Computed values

At the r2SCAN+SOC level, orthorhombic AgAu₅Sc₆(010) (space group Cmmm, No. 65) (21.5 Å film) (remark: doubtful: it includes the strain energy of another functional's geometry) shows a surface energy of 1.2 J/m2.
According to HSE06, perovskite CrInO₃(001) (7.7 Å film) (remark: not the ground state) has a surface energy of 1.6 J/m2.
At the PET-OMAD-S (machine-learned potential) level, monoclinic FMoO₄Sc(001) (space group C2/m, No. 12) (14.8 Å film) shows a surface energy of 0.3 J/m2.
At the rev-vdW-DF2 level, tetragonal AlCaPt₂Sc(100) (space group I-4m2, No. 119) (10.4 Å film) (remark: doubtful: it includes the strain energy of another functional's geometry) shows a surface energy of 1.3 J/m2.
At the rMS-RPBEl level, the (11-20) surface of BaLaTe2 (space group R-3m) (4.6 Å film) (remark: doubtful: it includes the strain energy of another functional's geometry) shows a surface energy of 0.5 J/m2.
At the r²SCAN level, hexagonal N₃RhSr₃(0001) (space group P6₃/m, No. 176) (5.3 Å film) shows a surface energy of 0.7 J/m2.
According to optPBE-vdW, trigonal BaS₃Y₂(10-10) (space group P-3m1, No. 164) (13.8 Å film) (remark: doubtful: it includes the strain energy of another functional's geometry) has a surface energy of 1.2 J/m2.
According to r²SCAN, monoclinic CuPt₄Sn(100) (space group C2/m, No. 12) (8.8 Å film) has a surface energy of 1.4 J/m2.
According to vdW-DF-cx, rhombohedral NZnZr₂(11-20) (space group R-3m, No. 166) (9.8 Å film) (remark: doubtful: it includes the strain energy of another functional's geometry) has a surface energy of 2.3 J/m2.
At the PBEsol level, the (0001) surface of Ti3Mo2 (space group R-3m) (18.3 Å film) shows a surface energy of 2.5 J/m2.
At the r2SCAN+rVV10 level, tetragonal AlMg₂NaS₄(100) (space group I-42m, No. 121) (15.0 Å film) shows a surface energy of 0.9 J/m2.
At the MACE-MPA-0 (machine-learned potential) level, tetragonal Al₃MoRu₄(100) (space group I4/mmm, No. 139) (4.2 Å film) shows a surface energy of 2.3 J/m2.
According to HISS, the (100) surface of Ag3Sn (space group Imm2) (9.4 Å film) (remark: doubtful: it includes the strain energy of another functional's geometry) has a surface energy of 0.7 J/m2.
At the HSE06 level, orthorhombic MgTe₂(010) (space group Pnnm, No. 58) (10.6 Å film) shows a surface energy of 0.3 J/m2.
At the PBEsol level, orthorhombic AuCaZn₂(001) (space group Cmcm, No. 63) (10.2 Å film) shows a surface energy of 1.0 J/m2.
At the PBEsol level, monoclinic Al₂KNbO₆(001) (space group C2/c, No. 15) (5.7 Å film) shows a surface energy of 0.5 J/m2.
According to HSEsol+SOC, orthorhombic IrRh₃(110) (space group Pmmm, No. 47) (8.8 Å film) (remark: doubtful: it includes the strain energy of another functional's geometry) has a surface energy of 2.7 J/m2.
At the PET-OMAD-S (machine-learned potential) level, monoclinic Ag₂HgSe₃SiTe(010) (space group Cm, No. 8) (16.7 Å film) shows a surface energy of 0.3 J/m2.
At the PBEsol level, rhombohedral IrNi(10-10) (space group R-3m, No. 166) (5.3 Å film) shows a surface energy of 2.9 J/m2.
According to PBEsol, monoclinic Ag₄Pt₇(001) (space group C2/m, No. 12) (20.1 Å film) has a surface energy of 1.8 J/m2.
At the r²SCAN level, tetragonal MoP(110) (space group I4₁md, No. 109) (7.9 Å film) shows a surface energy of 2.0 J/m2.
According to WC, NiAs-type MgSe(11-20) (space group P6₃/mmc, No. 194) (11.5 Å film) (remark: doubtful: it includes the strain energy of another functional's geometry) has a surface energy of 0.7 J/m2.
According to r²SCAN, the (10-10) surface of Pb2SnS2Te (space group P-3m1) (7.4 Å film) has a surface energy of 0.2 J/m2.
According to r2SCAN+rVV10, orthorhombic In₂O₅Sn(001) (space group Cmcm, No. 63) (15.7 Å film) has a surface energy of 1.4 J/m2.
According to LDA, trigonal Ga₂Y₃Zn(10-10) (space group P-3m1, No. 164) (12.9 Å film) (remark: doubtful: it includes the strain energy of another functional's geometry) has a surface energy of 1.4 J/m2.
According to MEAM (force field), cubic Fe(111) (space group Fm-3m, No. 225) (11.8 Å film) has a surface energy of 2.1 J/m2. When Fe (δ, Im-3m) is measured, the mean surface energy is 1.91 J/m² (at melting point, in argon, zero creep).
According to TM, the (111) surface of Fe3Sn (space group Pm-3m) (8.6 Å film) (remark: doubtful: it includes the strain energy of another functional's geometry) has a surface energy of 1.7 J/m2.
According to PET-OMat-S (machine-learned potential), tetragonal AuPtW(100) (space group P4/nmm, No. 129) (9.7 Å film) has a surface energy of 1.9 J/m2.
At the PBEsol level, orthorhombic AgMo₃(010) (space group Cmmm, No. 65) (4.3 Å film) shows a surface energy of 2.2 J/m2.
According to r²SCAN, trigonal Mo₄Nb₃W₂(10-10) (space group P-3m1, No. 164) (15.5 Å film) has a surface energy of 3.2 J/m2.
According to r²SCAN, monoclinic C₄TaV₅(100) (space group C2/m, No. 12) (12.3 Å film) has a surface energy of 2.5 J/m2.
According to PET-OMat-S (machine-learned potential), tetragonal GeNiPt₅Si₂(100) (space group I-4m2, No. 119) (7.8 Å film) has a surface energy of 1.2 J/m2.